| crystal | symmetry | theory | result |
|---|---|---|---|
| BiZr<sub>4</sub>SbAs<sub>2</sub> | P-6m2 | r²SCAN | mean Bader basin volume (Zr) 15.5 Å³; mean Bader basin volume (Bi) 34.2 Å³; mean Bader basin volume (Sb) 32.8 Å³; mean Bader basin volume (As) 26.6 Å³ |
| PbZrO3 | Pbam | GW (G0W0@r²SCAN) | calculated least direct gap 4.20 eV; quasiparticle weight at valence top 0.77; quasiparticle weight at conduction bottom 0.83; calculated band gap with spin-orbit coupling 3.91 eV; calculated least direct gap with spin-orbit coupling 3.91 eV |